formula  space group  system  functional  result
CuBiO2  P4mm  at 4 GPa  PBEsol  volume 13 Å³/atom
VTiGe4  No. 22  -0.8% uniaxial strain along [100]  PBE  density of states within about 0.2 eV of the Fermi level 0.456 states/eV per atom; energy relative to the unstrained cell 0.596 meV/atom; uniaxial stress, positive in tension -1.441 GPa